DFT results

With vdW-DF2, we obtain for tetragonal RuGeSi [P4/nmm] (remark: doubtful: it includes the strain energy of another functional's geometry) an enthalpy of formation of 0.11 eV/atom.
Calculations on triclinic CuC$_{3}$NH$_{4}$I [P$\bar{1}$] with rVV10 yield an enthalpy of formation of -0.19 eV/atom.
With r²SCAN, we obtain for triclinic LiCdBO$_{3}$ [P$\bar{1}$] an enthalpy of formation of -2.15 eV/atom.
With PET-OMAD-S (machine-learned potential), we obtain for tetragonal Cu$_{4}$Sn [P4/nbm] an enthalpy of formation of 0.11 eV/atom.
With GGA-PBEsol, we obtain for orthorhombic Cs$_{2}$Te$_{3}$ [Cmc2$_{1}$] an enthalpy of formation of -0.75 eV/atom.
With vdW-DF, we obtain for rhombohedral Sr$_{2}$P [R$\bar{3}$m] (remark: doubtful: it includes the strain energy of another functional's geometry) an enthalpy of formation of -0.96 eV/atom.
Calculations on triclinic BaHfSe$_{3}$ [P$\bar{1}$] with SCAN+rVV10 (remark: doubtful: it includes the strain energy of another functional's geometry) yield an enthalpy of formation of -1.84 eV/atom.
With LDA, we obtain for tetragonal YOs$_{2}$Si$_{2}$ [I4/mmm] (remark: doubtful: it includes the strain energy of another functional's geometry) an enthalpy of formation of -0.74 eV/atom.
Calculations on Mo4CoGaSe7S [R3m] with PET-OMat-S (machine-learned potential) yield an enthalpy of formation of -0.43 eV/atom.
Calculations on monoclinic Al$_{3}$BAsP$_{3}$ [Cm] with RPA@r2SCAN yield an enthalpy of formation of -0.56 eV/atom.
Calculations on orthorhombic Co$_{6}$Pd$_{3}$PtNi$_{6}$ [Fmm2] with r²SCAN yield an enthalpy of formation of -0.01 eV/atom.
With PET-MAD-S 1.6+D3(BJ) (machine-learned potential), we obtain for monoclinic Sr$_{6}$SeTe$_{5}$ [C2/m] an enthalpy of formation of -2.14 eV/atom.
With r²SCAN, we obtain for tetragonal BaYBi [I4/mmm] an enthalpy of formation of -0.87 eV/atom.
Calculations on monoclinic Hf$_{2}$Zr$_{3}$Se$_{7}$Te$_{3}$ [Cm] with HSE06+D3(BJ) (remark: doubtful: it includes the strain energy of another functional's geometry) yield an enthalpy of formation of -1.36 eV/atom.
With OFR2, we obtain for hexagonal Mg$_{5}$Bi [P$\bar{6}$2m] (remark: doubtful: it includes the strain energy of another functional's geometry) an enthalpy of formation of 0.00 eV/atom.
With vdW-DF-C09, we obtain for monoclinic BiGaO$_{3}$ [P2$_{1}$/c] (remark: doubtful: it includes the strain energy of another functional's geometry) an enthalpy of formation of -1.60 eV/atom.
With PET-OMat-S (machine-learned potential), we obtain for a sheet of HfTaNb2S8 [C2/m] (1 layer) (remark: doubtful: it includes the strain energy of another functional's geometry) an enthalpy of formation of -1.14 eV/atom.
Calculations on monoclinic InCu$_{7}$O$_{4}$ [C2/m] with r2SCAN+D4 (remark: doubtful: it includes the strain energy of another functional's geometry) yield an enthalpy of formation of -0.50 eV/atom.
With r2SCAN+SOC, we obtain for hexagonal Hf$_{3}$Ti$_{2}$In$_{3}$ [P6$_{3}$/mcm] (remark: doubtful: it includes the strain energy of another functional's geometry) an enthalpy of formation of -0.23 eV/atom.
With MS1, we obtain for cubic TaMnFeSn [F$\bar{4}$3m] (remark: doubtful: it includes the strain energy of another functional's geometry) an enthalpy of formation of -0.17 eV/atom.
Calculations on Ga4AlN3P2 [C2] with vdW-DF3-opt2 (remark: doubtful: it includes the strain energy of another functional's geometry) yield an enthalpy of formation of -0.48 eV/atom.
With r²SCAN, we obtain for rhombohedral Au$_{5}$In$_{5}$Sn$_{2}$Bi$_{3}$ [R3m] an enthalpy of formation of -0.12 eV/atom.
With GGA-PBEsol, we obtain for tetragonal Mn$_{5}$FeCo$_{4}$ [P4/mmm] an enthalpy of formation of 0.04 eV/atom.
Calculations on monoclinic CoAuCu$_{4}$Sn$_{6}$ [C2/m] with SevenNet-0 (machine-learned potential) yield an enthalpy of formation of -0.07 eV/atom.